r2SCAN+rVV10 run on rock-salt GaN co-doped with 25 at.% Mg and 25 at.% Hf (cation basis), fully relaxed Ga24Mg12Hf12N48 supercell, one special quasi-random structure finished: cell volume divided by the number of cation sites = 20.55 Å^3
r2SCAN+rVV10 run on antipolar orthorhombic (Pbca) ZrO2 with Si on 6.25% of the cation sites, clamped to the polar phase's (001) plane at -2% biaxial strain, in its own lowest orientation, one quasi-random Zr30Si2O64 cell finished: cell volume divided by the number of cation sites = 32.89 Å^3, mean in-plane stress (tensile positive) = -3.7 GPa
r2SCAN+rVV10 run on tetragonal Hf0.5Zr0.5O2:Si (P42/nmc, Si at 6.25% of cations), εxx = εyy = -3% referred to the polar phase's (111) plane, this phase's own lowest-energy orientation, one SQS realization, Hf15Zr15Si2O64 (remark: the tetragonal cell is distorted, and is tetragonal only on average) finished: cell volume divided by the number of cation sites = 33.31 Å^3, mean in-plane stress (tensile positive) = -2.0 GPa
r2SCAN+rVV10 run on polar orthorhombic (Pca21) HfO2 with Ti on 6.25% of the cation sites, uniform switching through the tetragonal structure, (001) film, ε_biax = -2%, one quasirandom Hf30Ti2O64 cell finished: volume per cation site at the transition state = 31.94 Å^3, calculated VBM–CBM gap (at the transition state) = 3.45 eV